{"formula": "monoclinic hafnium oxide", "sg": "P21/c", "case": "Pd_{Hf}, total magnetization (μB): 0 for q = -2, 1 for q = -3", "xc": "hybrid DFT (HSE06)", "remark": "such energies were too low in their lab check", "vertical defect-to-conduction-band transition energy, initial charge -3 [eV]": 2.65}
{"formula": "a shorted capacitor of wurtzite Al0.67Sc0.33N (0001) between Pt(111) electrodes", "case": "10 cation planes thick, ordered alloy with zigzag chains of the rarer cation, fcc Pt strained to fit the film, abrupt single-domain model, at the interface that the polarization points away from", "xc": "r2SCAN+rVV10", "remark": "not checked against measurements", "number of contacts from film Al to electrode Pt, normalized by interface area [per nm²]": 21.7, "d_min(Al_film–Pt_electrode) [angstrom]": 3.02, "average length of interfacial contacts between Al atoms of the film and Pt atoms of the electrode [angstrom]": 3.05}
{"formula": "the gas-phase dissociative ionization e⁻ + Al(NMe2)3 → Al(NMe2)2 + NMe2⁺ + 2 e⁻", "xc": "B2GP-PLYP-D3(BJ)//ωB97X-D3(BJ)", "remark": "not checked against measurements; a ground state's spin is unsure; the ion is taken intact, though it has a lower isomer", "thermodynamic threshold (T = 0 K) [eV]": 12.78}
{"formula": "V_O near the a-SiO2/a-InGaZnO4 interface", "case": "mixed In/Si coordination (2 In, 1 Si), 0.1 Å inside a-SiO2 from interface 2", "xc": "TASK", "remark": "one site in one model; a nearby site is lower; a lower state of another sort isn't counted; the same calculation in HSE06 missed its lab check", "U_eff (q = +1) [eV]": -1.61}
{"formula": "one Ir adatom at the A step of Ru(0001), the step with a square microfacet", "xc": "RPBE", "E_step − E_terrace (adatom at the lower step edge) [eV]": -1.076}
{"formula": "rhombohedral indium gallium zinc oxide (ZnInGaO4)", "sg": "R3m", "case": "vanadium at the zinc position, ordered structure, +3 charge state, defect concentration 1×10²⁰ cm⁻³, electron-phonon scattering neglected", "xc": "PBEsol (partly with r2SCAN force constants) + T-matrix and Boltzmann transport", "remark": "the same calculation in r2SCAN missed its lab check on dopants that give free carriers; the defect's scattering is probably a little low; the real, disordered material conducts heat much less well", "lattice thermal conductivity perpendicular to the c axis at room temperature [W m-1 K-1]": 18.3, "lattice thermal conductivity along the c axis at room temperature [W m-1 K-1]": 13.8}
{"formula": "tetragonal Ga5Ni", "sg": "I4/mcm", "case": "r2SCAN-relaxed structure", "xc": "r2SCAN+SOC", "mean Fermi velocity v_F [×10⁵ m/s]": 9.54}
{"formula": "PF2 adsorbed on NiSi(111) exposing both Ni and Si atoms", "xc": "rev-vdW-DF2", "remark": "this method missed its lab check", "formation energy (gas-phase references: HF, PH3, H2) [eV]": -1.58}
{"formula": "free-standing SnO2 in the rutile structure (P42/mnm, (110) slab, thickness = 3 cation layers)", "case": "uncovered surfaces", "xc": "r2SCAN+rVV10", "remark": "not checked against measurements", "effective CN in cation plane 1, numbered from the surface inward and averaged over both faces": 5.4, "effective CN in cation plane 2, numbered from the surface inward and averaged over both faces": 6.0}
{"formula": "the aqueous cleavage of the Si-Si bond of Si(SiH3)F2-SiH3 (a cluster model of silicon) by HCl", "case": "3 further explicit waters, etchant at 1 mol/L, its parts already together, associative path", "xc": "DLPNO-CCSD(T)/CBS//B3LYP-D4 plus ωB97M-V/SMD solvation", "remark": "this method missed its lab check", "complexation free energy at 25 °C (reactant complex minus separated reactants) [kJ mol⁻¹]": 16.6, "ΔG of the adduct intermediate with respect to the separate reactants at 25 °C [kJ mol⁻¹]": 29.0, "free energy of the second transition state (Si–Si bond breaking, 2 hydrogen transfers) with respect to the isolated reactants at 25 °C [kJ mol⁻¹]": 124.8, "G(product complex) − G(separated reactants) at 25 °C [kJ mol⁻¹]": -66.9}
{"formula": "polar orthorhombic (Pca21) HfO2 with Al on 6.25% of the cation sites, Ti on 3.12% of the cation sites and compensating vacancies on 1.56% of the O sites", "case": "stress-free, one quasi-random Hf29Al2TiO63 cell, uniform polarization reversal with oxygen crossing the cation planes, through Pbcm", "xc": "DFT (LDA)", "remark": "the same calculation in r2SCAN+rVV10 missed its lab check; real films switch at far lower fields", "intrinsic E_c from the steepest slope of the path (forward) [MV/cm]": 19.0, "intrinsic E_c from the steepest slope of the path (backward) [MV/cm]": 16.2}
{"formula": "free-standing ZrO2 slab (parent phase: tetragonal P42/nmc, orientation: (112), cation layers: 8)", "case": "3.6 × 3.6 × 5.2 Å cell setting, -3% equibiaxial strain, adsorbate-free", "xc": "r2SCAN+rVV10", "remark": "not checked against measurements; it may have no barrier to the lower form; only metastable", "mean cation q_Bader (cation layer 1 from the surface, two-face average) [e]": 2.61, "mean cation q_Bader (cation layer 2 from the surface, two-face average) [e]": 2.65, "mean cation q_Bader (cation layer 3 from the surface, two-face average) [e]": 2.69, "mean cation q_Bader (cation layer 4 from the surface, two-face average) [e]": 2.68}